First-principles data

Compound  Space group  System  Theory  Remark  Surface energy per unit area [J/m²]
sulvanite NbCu₃Te₄  P4̄3m, No. 215  (100) surface  r²SCAN  may be polar  0.53
ternary skutterudite Sn₃Co₂Se₃  -  (011̄2) surface, no spin  r²SCAN  may be polar  0.98
AgSi₂P₃  Cmc2₁, No. 36  (100) surface  r²SCAN  -  0.70
InRbAs₄  C2, No. 5  (111) surface  r²SCAN+rVV10  may be polar  0.50
LiBTe₂  I4̄2d, No. 122  (211) surface  r²SCAN  -  0.32
Zr2CoNiGeSb  P21/m  (101) surface  r²SCAN  -  1.45
LaScB₂O₆  R3̄, No. 148  (101̄7) surface  r²SCAN  -  0.99
CoReTb  Cmcm, No. 63  (011) surface  r²SCAN  -  1.95
wurtz-stannite CdAg₂GeS₄  -  (010) surface  r²SCAN  -  0.21
Ru₂BaO₄  Pmmn, No. 59  (121) surface  r²SCAN  -  0.92
GaZnCd₂Si₂As₅S  P1, No. 1  (100) surface  r²SCAN  -  0.45
cubic VSrO₃  -  (210) surface  r²SCAN  -  1.21
ScTiB₂O₆  P2₁/c, No. 14  (001) surface  r²SCAN  -  0.96
Ag₃Ge₂Si₃P₆  I4̄3m, No. 217  (211) surface  r²SCAN+rVV10  may be polar  1.22
monocalcium gallate  P2₁2₁2₁, No. 19  (100) surface  PBEsol  -  0.84
HfPt₄S₆  C2/m, No. 12  (100) surface  r²SCAN+D4  -  0.73